We ran DFT-LDA on a rhombohedral Sr2N(11-20) slab (R-3m) (7.6 Å film) and found that its ionization potential (IP) is 1.0 eV.

We ran PBE0@PBE on a rhombohedral GaTaC2(11-20) slab (R3m) (5.2 Å film) and found that its ionization potential (IP) is 4.6 eV.

When a tetragonal ordered Cd0.2Zn0.8Se(100) slab (I-4m2) (6.0 Å film) is calculated with DFT-LDA, the ionization potential (IP) is 5.7 eV.

We ran WC on a zinc-blende AlP(110) slab (13.6 Å film) and found that its ionization potential (IP) is 5.5 eV.